DFT results

We ran DFT (r2SCAN) on Ba3Nb2TiO9 (space group P-3m1) and found that its lattice constant a is 5.750 Å and its c lattice constant is 7.046 Å.

When Cu substituting for Mg (site 1 of 2) in Mg3Pt12Ge (space group P4/mmm) (1 in 6) is calculated with DFT (r2SCAN), the electronic density of states near the Fermi level (within about 0.4 eV) is 0.673 states/eV per atom.